dissociative electron attachment to gas-phase SiCl2 yielding SiCl⁻ + Cl by ωB97M-V//ωB97X-D3(BJ) (remark: not checked against measurements) => 0 K thermochemical threshold energy 3.43 eV
CH3CCHC/Ru(10-15) adsorption system by r2SCAN+rVV10//rev-vdW-DF2 (remark: the same calculation in rev-vdW-DF2 missed its lab check) => formation energy referenced to gas-phase CH4 and H2 2.78 eV
(2×1)-reconstructed Si(100) carrying one H on every dimer atom and 5.1 adsorbed HF/nm², surface unit cell of 1.18 nm² by RPBE//r2SCAN+rVV10 (remark: a rebuilt layer, which a real surface needn't reach; r2SCAN+rVV10 missed its lab check on level shifts) => ΔE_vac vs. the unmodified surface (referenced to the potential deep in the slab) 0.44 eV
aqueous cleavage of the Ga-N bond of [Ga(OH)3-NH2]⁻ (a cluster model of GaN in an alkali) by H2O2 (keeping its O-O bond), explicit solvation by 3 further H2O, 1 mol dm⁻³ etchant, mechanism in which the metal first coordinates the new ligand by PBE0-D3(BJ)/SMD//B3LYP-D4 (remark: this method missed its lab check; the change with temperature is unreliable; the metal has fewer neighbors than in many solids, so may react far more easily than its film; the metal may hold too few waters; ωB97M-V's barriers on metals are below measured ones) => base-10 logarithm of the per-bond Eyring rate in s⁻¹ at 80 °C and an etchant concentration of 1 mol L⁻¹ 8.7
a-Al2O3 with a surface OH coverage of 7.2 per nm², tricarbonyl(trimethylenemethane)ruthenium adsorbed on a full inhibitor layer of aniline (bound by aniline + OH* → C6H6N* + H2O; 4.5 per nm²), 1.11 nm² surface unit cell by r2SCAN+rVV10 (remark: not checked against measurements; one patch of a glass that a learned potential made; the slab has a lower form) => energy of molecular adsorption, with negative values meaning bound -0.47 eV
gas-phase dissociation V(O)H2⁺ (rearranged) → VH2⁺ (rearranged) + O by ωB97M-V//ωB97X-D3(BJ) (remark: not checked against measurements; unsure, as CCSD(T) disagrees) => 0 K dissociation energy 5.45 eV
CuAu-ordered GaAlAs2 (P-4m2), P on Ga's site, an ordered alloy by HSE06 => r_min(P–As), charge state q = +2 2.37 Å, P off-site displacement, q = +2 0.01 Å, r_min(P–As), charge state q = 0 2.34 Å, P off-site displacement, q = 0 1.35 Å, r_min(P–As), charge state q = -1 2.37 Å, P off-site displacement, q = -1 1.16 Å
non-crystalline SiO2 with 4.1 F atoms per square nanometre, ligand transfer F* + Si(CH3)4 → CH3* + SiF(CH3)3, which hands CH3 to a top Si atom (originally bonded to 3 O and 1 F), surface unit cell of 1.45 nm² by r2SCAN+rVV10 (remark: one patch of a glass that a learned potential made) => d(C–Si) of the new bond in the product 1.83 Å
gas-phase reaction SiH3Cl → SiHCl + H2 by ωB97M-V//PBE0-D3(BJ) (remark: this method missed its lab check on main-group barriers) => one-step enthalpy of activation, 298 K 261.2 kJ mol⁻¹
gas-phase reaction WCl2(OH)4 → WCl(OH)4 + Cl by a collision-limit estimate on ωB97M-V//PBE0-D3(BJ) (remark: not checked against measurements) => log10 of the upper-bound first-order rate constant (s⁻¹) in the high-pressure limit at 200 °C -10.0, log10 of the upper-bound first-order rate constant (s⁻¹) in the high-pressure limit at 300 °C -5.3, log10 of the upper-bound first-order rate constant (s⁻¹) in the high-pressure limit at 400 °C -2.0
Pt(MeCp)Me3 adsorbed on bare C54-TiSi2(001), coverage 0.64 per nm², reacted: split into PtC3H9 (on Si and Ti) and C6H7 (on Ti), 5 Pt-C bonds opened by r2SCAN+rVV10 (remark: not checked against measurements; the thin slab distorts; the surface is metastable, as it has a lower form; other products may be lower) => ΔE_ads, reactive, from the gas phase (exothermic < 0) -5.06 eV
otherwise clean Si(001)-2×1 in which the first atom's dimer partner is one P atom, reaction H* + H* → H2(g) (recombinative desorption) at neighbouring atoms of two dimers in one row (Si-H and Si-H), surface cell area 2.36 nm² by r2SCAN+rVV10 (remark: a bare dimer is flat rather than buckled in some state) => zero-point vibrational energy correction to the barrier height -0.10 eV, zero-point energy correction to the reaction energy to the separated products -0.17 eV
V_O near the a-HfO2/a-InGaZnO4 interface, interface 1, depth 1.4 Å into a-InGaZnO4, CN(Ga) = 1, CN(Zn) = 2, Fermi energy at the a-InGaZnO4 VBM, molecular O2 as reference by r²SCAN (remark: one site in one model; includes a wider rearrangement of the stack; the carrier is trapped on other atoms nearby; not converged with the cell's size; not checked against measurements) => defect formation energy in charge state +1 1.98 eV, defect formation energy in charge state 0 2.52 eV
L1_2-Al3Sc Σ5(210)[001] STGB with interstitial F, 0.89 solute atoms/nm² by RPBE (remark: not checked against measurements) => lowest segregation energy relative to the same kind of site in bulk Al3Sc (negative if bound) -1.07 eV
the reaction Ta(CH3CH(CH2)CH3)Cl4* + H* → TaCl4* + CH3CH(CH3)CH3* on Al-terminated Al3Ta(110) by RPBE//rev-vdW-DF2 (remark: this method puts whole depositions too far uphill; the program warned about an electronic state) => reaction energy at infinite separation of the adsorbed species -1.72 eV
YBi2Cu2O4Se2 (I4/mmm), r2SCAN structure by HSE06 => resistivity–mean free path product for transport along a, constant-λ approximation 32.3 ×10⁻¹⁶ Ω m², ρλ along the c axis at constant λ 2120 ×10⁻¹⁶ Ω m², ρλ (constant λ, from direction-averaged σ) 48.0 ×10⁻¹⁶ Ω m²
bond scission of adsorbed CH3CH(CH3)OH that gives CH3CH(CH2)OH* and H* on cobalt (0001) by rev-vdW-DF2 (remark: not checked against measurements) => reaction energy at infinite separation of the adsorbed species 0.11 eV
gas-phase dissociative ionization e⁻ + 1-C4F8 → CF2CFCF2⁺ + CF3 + 2 e⁻, parent molecule: octafluoro-1-butene by r2SCAN-D4//ωB97X-D3(BJ) => 0 K thermochemical threshold energy 11.04 eV
amorphous phase of In-Ga-Zn-O with 10:1:1 cation stoichiometry, O atom (bonded to 4 In at 2.14 to 2.34 Å), undefected host, quenched structure no. 3 by LAK on r2SCAN geometries (remark: such values missed their lab check; a learned potential made the glass) => ¹⁷O quadrupole coupling constant (C_Q) 1.66 MHz
clean W(110) surface, reaction HfCp(NMe2)3 → C11H22HfN3* + H* (by C-H scission; HfCp(NMe2)3 = (cyclopentadienyl)tris(dimethylamido)hafnium) at a full inhibitor layer of acetylacetone (enol) (bound by Hacac → C5H7O2* + ½ H2; 2.7 per nm²), less one molecule per cell,, 1.48 nm² surface unit cell by optB88-vdW//r2SCAN+rVV10 (remark: not checked against measurements) => transition-state energy relative to the separated reactants -0.67 eV, activation barrier relative to the adsorbed state 1.20 eV, increase in TS energy caused by the inhibitor, relative to the uninhibited surface, each at its best site 1.85 eV, reaction energy from the separated reactants to the adsorbed products -1.69 eV
gas-phase dissociative electron attachment e⁻ + SiCpCl → SiCl⁻ + Cp by CCSD(T)//ωB97X-D3(BJ) (remark: not checked against measurements) => 0 K thermochemical threshold energy 1.93 eV
gas-phase dissociative electron attachment e⁻ + InCl2(dmp) → InCl2 + dmp⁻, dmp: 3-dimethylaminopropyl by ωB97M-V//ωB97X-D3(BJ) (remark: not checked against measurements) => 0 K thermochemical threshold energy 3.55 eV
gas-phase dissociative ionization e⁻ + Hf(NH2)(NMe2) → Hf(NMe2) + NH2⁺ + 2 e⁻ by ωB97M-V//ωB97X-D3(BJ) (remark: not checked against measurements) => 0 K thermochemical threshold energy 15.52 eV
the aqueous oxidation of the Ge-Ge bond of Ge(OH)3-GeH3 (a cluster model of germanium) by HO2⁻, 3 further explicit waters, etchant at 1 mol/L, multistep oxidation by ωB97M-V/C-PCM//B3LYP-D4 (remark: this method missed its lab check) => Gibbs free energy of association of the separated reactants into the reactant complex at 25 °C -6.1 kJ mol⁻¹, ΔG_TS1 relative to the sum of the isolated reactants (Ge–O bond making, T = 25 °C) 16.3 kJ mol⁻¹, ΔG(separated reactants → intermediate adduct) at 25 °C -9.4 kJ mol⁻¹, ΔG of the product complex vs. separated reactants (25 °C) -374.8 kJ mol⁻¹